{"compound": "HfO8Si2Sn", "space_group": "I-4m2, no. 119", "system": "-2.4% biaxial strain in the (001) plane", "method": "DFT-PBEsol", "strain energy per atom [meV/atom]": 15.47, "⟨σ_∥⟩ (tension positive) [GPa]": -9.896}
{"compound": "Al3Pt2", "space_group": "P-3m1, no. 164", "system": "-1.6% biaxial strain in the (0001) plane", "method": "MACE-MPA-0 (machine-learned potential)", "strain energy per atom [meV/atom]": 6.518, "⟨σ_∥⟩ (tension positive) [GPa]": -4.064}
{"compound": "rock-salt SnTe", "space_group": "Fm-3m", "system": "+2% biaxial strain in the (001) plane, other dimensions held", "method": "WC", "strain energy per atom [meV/atom]": 10.43, "⟨σ_∥⟩ (tension positive) [GPa]": 2.485}
{"compound": "BaHf2O6Pb", "space_group": "P4/mmm, no. 123", "system": "+3.6% shear strain between [100] and [001]", "method": "MACE-MPA-0 (machine-learned potential)", "strain energy per atom [meV/atom]": 4.724, "shear stress [GPa]": 2.871}
{"compound": "Bi2GeTe4", "system": "ultrathin sheet, -1.6% biaxial strain in its plane", "method": "MACE-MPA-0 (machine-learned potential)", "strain energy per atom [meV/atom]": 3.363, "mean in-plane 2D stress (positive = tensile) [N/m]": -1.458}
{"compound": "SSeSn", "space_group": "P3m1, no. 156", "system": "-1.2% biaxial strain in the (0001) plane", "method": "r2SCAN+D3(BJ)", "strain energy per atom [meV/atom]": 3.426, "⟨σ_∥⟩ (tension positive) [GPa]": -1.852}
{"compound": "w-BN", "system": "-3% biaxial strain in the (10-10) plane", "method": "DFT-PBEsol", "strain energy per atom [meV/atom]": 37.38, "⟨σ_∥⟩ (tension positive) [GPa]": -35.34}
{"compound": "In2GaSb3", "space_group": "P3m1", "system": "+3% biaxial strain in the (0001) plane, other dimensions held", "method": "DFT (LDA)", "strain energy per atom [meV/atom]": 19.42, "⟨σ_∥⟩ (tension positive) [GPa]": 3.021}